Simulation summary

## orthorhombic GaNdBaO$_{4}$ in P2$_{1}$2$_{1}$2$_{1}$
DFT-r2SCAN results
average electron effective mass: 0.92 m₀

## trigonal HgMg$_{2}$Cs$_{3}$F$_{9}$ in P$\bar{3}$m1
DFT-r2SCAN results
formation energy per atom: -3.1 eV per atom

## Ni2Ir in Cmcm
DFT-r2SCAN results
unscreened free-carrier plasma energy ħω_p: 5.12 eV
smallest principal Drude plasma energy ħω_p: 3.88 eV
−Re(ε)/Im(ε) at a wavelength of 633 nm: 0.54
solar absorptance at zero transmittance: 27 %
light transmittance τ$_{v}$ of a 10 nm layer: 13 %
average interband contribution to Im(ε) in the 800–2500 nm range: 72

## monoclinic FrH$_{5}$I$_{2}$O$_{6}$F$_{4}$ in P2$_{1}$/c
DFT-r2SCAN results
main component V$_{zz}$ of the EFG tensor at Fr: 9.84 ×10²¹ V/m²
EFG asymmetry parameter η at the Fr site: 0.89
main component V$_{zz}$ of the EFG tensor at I: -68.0 ×10²¹ V/m²
EFG asymmetry parameter η at the I site: 0.79
I quadrupolar coupling magnitude: 1131 MHz
highest zero-field quadrupole resonance frequency of the I nuclei: 310 MHz

## tetragonal Sn$_{4}$ZnIr$_{3}$Ba$_{2}$ in P$\bar{4}$m2
DFT-r2SCAN results
avg. Bader charge (Ba): 1.28 e
avg. Bader charge (Ir): -1.29 e
avg. Bader charge (Zn): 0.00 e
avg. Bader charge (Sn): 0.33 e

## tetragonal GaPd$_{7}$As$_{2}$ in I4/mmm
DFT-r2SCAN results
Re(ε) at 633 nm: -8.6
absorptive part ε$_{2}$ of the complex permittivity for 633 nm light: 23

## tetragonal AlAuBaGe$_{2}$ in I4mm
DFT-r2SCAN results
compression modulus: 70 GPa

## CeAu3Al7 in R-3c
DFT-r2SCAN results
bulk modulus (K): 107 GPa